## Ge5C (P3m1, No. 156), neutral H in an interstitial position (H_i), periodic cell with 24 atoms
r2SCAN results
maximum host-atom displacement Δr_max: 0.752 Å